## amorphous InGaZnO4 of low density (5.53 g/cm³), Zn atom (neighbours O at 1.85, 1.90 and 1.93 Å; nearest metal Ga at 3.01 Å; 2.41 Å from the defect) at an O vacancy with one H 2.4 Å away (charge 0; as H on metal; the missing O was bonded to 2 In and 1 Zn; the metals nearest to the vacant site are In at 1.9 Å, In at 2.3 Å, Zn at 2.4 Å, In at 3.2 Å and Zn at 3.3 Å)
r²SCAN results
remark: a learned potential made the glass; this form is never the stable one in HSE06
net s spin on the atom (in its PAW sphere): 0.000 electrons
net p spin on the atom (in its PAW sphere): 0.003 electrons
net d spin on the atom (in its PAW sphere): 0.005 electrons